DFT results

BEEF-vdW on rev-vdW-DF2 geometries gives an ordered monolayer of the phosphonic acid C8H19O3P (R-PO(OH)2 → RPO3H* + ½ H2, R = octyl) on (0001) face of bare ruthenium (remark: this kind of calculation missed its lab check) a packing density with the lowest energy per molecule (out of 3.17, 3.97 and 4.54) of 3.17 molecules/nm².
rev-vdW-DF2 gives an ordered monolayer of the alkyne C20H38 (R-C≡CH → RCC* + ½ H2, R = octadecyl) on (111) face of bare copper (remark: this kind of calculation missed its lab check) a packing density with the lowest energy per molecule (out of 3.64, 4.55 and 5.21) of 3.64 molecules/nm².
rev-vdW-DF2 predicts that an ordered monolayer of the alcohol C4H10O (R-OH → RO* + H*, R = butyl, H* on a surface anion) on bare monoclinic WO3(001) (remark: this kind of calculation missed its lab check; at one density or more, protons moved, so the layer isn't quite the equation's product) has a packing density with the lowest energy per molecule (out of 1.84 and 3.69) of 3.69 molecules/nm².
r2SCAN+rVV10 on rev-vdW-DF2 geometries predicts that an ordered monolayer of the carboxylic acid C13H26O2 (R-COOH → RCOO* + ½ H2, R = dodecyl) on (110) face of bare tantalum (remark: this kind of calculation missed its lab check; at one density or more, a carboxylate has bent over, and binds through its carbon too) has a packing density with the lowest energy per molecule (out of 3.72, 4.35 and 5.21) of 3.72 molecules/nm².
r2SCAN+rVV10 on rev-vdW-DF2 geometries predicts that an ordered monolayer of the alkyne C20H38 (R-C≡CH → RCC* + ½ H2, R = octadecyl) on bare W(110) (remark: this kind of calculation missed its lab check) has a packing density with the lowest energy per molecule (out of 3.54, 4.04 and 4.72) of 3.54 molecules/nm².
optB88-vdW on rev-vdW-DF2 geometries gives an ordered monolayer of the phosphonic acid C4H11O3P (R-PO(OH)2 → RPO3H* + H*, R = butyl, H* on a surface anion) on (-111) face of bare monoclinic ZrO2 (remark: this kind of calculation missed its lab check; at one density or more, a proton has passed between the heads, so the equation gives their average form; at one density or more, protons moved, so the layer isn't quite the equation's product) a packing density with the lowest energy per molecule (out of 2.25 and 4.51) of 2.25 molecules/nm².
optB88-vdW on rev-vdW-DF2 geometries gives an ordered monolayer of the silanetriol C12H12O3Si (O-H* + R-Si(OH)3 → O-Si(OH)2R* + H2O, R = biphenyl-4-yl) on α-quartz SiO2(0001) with 9.7 geminal silanols per nm² (remark: this kind of calculation missed its lab check; the silanes aren't cross-linked; at one density or more, includes a rearrangement of the surface) a packing density with the lowest energy per molecule (out of 3.25 and 4.87) of 3.25 molecules/nm².
optB88-vdW on rev-vdW-DF2 geometries predicts that an ordered monolayer of the phosphonic acid C2H7O3P (R-PO(OH)2 → RPO3H* + H*, R = ethyl, H* on a surface anion) on clean alpha-Al2O3 (0001) (remark: this kind of calculation missed its lab check; at one density or more, protons moved, so the layer isn't quite the equation's product; at one density or more, includes a rearrangement of the surface) has a packing density with the lowest energy per molecule (out of 2.56, 3.41 and 5.11) of 2.56 molecules/nm².
optB88-vdW on rev-vdW-DF2 geometries predicts that an ordered monolayer of the carboxylic acid C12H24O3 (R-COOH → RCOO* + H*, R = 11-hydroxyundecyl, H* on a surface anion) on (-111) face of bare monoclinic HfO2 (remark: this kind of calculation missed its lab check) has a packing density with the lowest energy per molecule (out of 2.29 and 4.58) of 2.29 molecules/nm².
BEEF-vdW on rev-vdW-DF2 geometries predicts that an ordered monolayer of the alcohol C18H38O (R-OH → RO* + H*, R = octadecyl, H* on a surface anion) on clean Cu2O(111) surface (remark: this kind of calculation missed its lab check; a non-stoichiometric surface may be more stable; at one density or more, not every molecule is bonded to the surface; at one density or more, protons moved, so the layer isn't quite the equation's product; at one density or more, includes a rearrangement of the surface) has a packing density with the lowest energy per molecule (out of 3.23 and 4.84) of 3.23 molecules/nm².
rev-vdW-DF2 predicts that an ordered monolayer of the thiol C10H5F17S (R-SH → RS* + ½ H2, R = 1H,1H,2H,2H-perfluorodecyl) on (110) face of bare molybdenum (remark: this kind of calculation missed its lab check) has a packing density with the lowest energy per molecule (out of 2.38, 2.86 and 3.58) of 2.38 molecules/nm².
rev-vdW-DF2 predicts that an ordered monolayer of the amine C8H19N (R-NH2 → RNH2*, R = octyl) on (0001) face of bare cobalt (remark: this kind of calculation missed its lab check) has a packing density with the lowest energy per molecule (out of 3.81, 4.76 and 5.44) of 3.81 molecules/nm².
optB88-vdW on rev-vdW-DF2 geometries gives an ordered monolayer of the phosphonic acid C6H7O3P (R-PO(OH)2 → RPO3* + H2, R = phenyl) on clean TiN(100) surface (remark: this kind of calculation missed its lab check) a packing density with the lowest energy per molecule (out of 3.2, 3.74 and 4.48) of 3.20 molecules/nm².